DFT results

Calculations on a surface Ru atom (bonded to 6 Al and 4 Ru, and to N of the adsorbate; 0.1 Å above the adsorbate-free surface's top heavy atom) beside intact adsorbed pyridine on bare, unpassivated (110) RuAl (adsorbed at an areal density of 1.00/nm²) with RPBE ΔSCF on r²SCAN+rVV10 geometries (remark: its lab check passed, but had no case like this) yield a core-level Ru 3d5/2 binding-energy shift (relative to the substrate's own line) of 0.20 eV.